Computed values

When orthorhombic Sc<sub>2</sub>AsSe (Pmmn) is calculated with TPSS, the D(E) averaged from about 0.2 eV below to about 0.2 eV above E<sub>F</sub> is 0.383 states/eV per atom.